With PBE+U, we obtain for calcium yttrium iron oxide (Ca<sub>3</sub>YFeO<sub>6</sub>) (space group R-3c) a formation energy per atom of -3.04 eV per atom. Calculations on Ga<sub>3</sub>Al<sub>3</sub>As<sub>3</sub>Bi<sub>2</sub>Sb (space group Cm) with PBE yield a formation energy per atom of -0.18 eV per atom.